At the DFT-PBEsol level, the (110) surface plane of tetragonal HfZrZn (space group No. 107) (film 9.1 angstroms in thickness) shows a work function of 4.18 eV.
At the PBE+D3(BJ) level, a neutral bismuth-on-tellurium antisite defect (Bi_Te) (next to 2 Bi and 1 Sb) in a sheet of BiSbTe3 (20-atom supercell) (remark: doubtful) shows a work function of 5.14 eV.
According to DFT-PBE, the (001) surface of Cu2NiSn (space group Cmcm) (6.5 Å film) has a work function of 4.54 eV.
According to DFT-PBEsol, a (100) slab of NiSi (about 8 Å thick, with germanium in place of the outermost silicon) has a work function of 4.77 eV.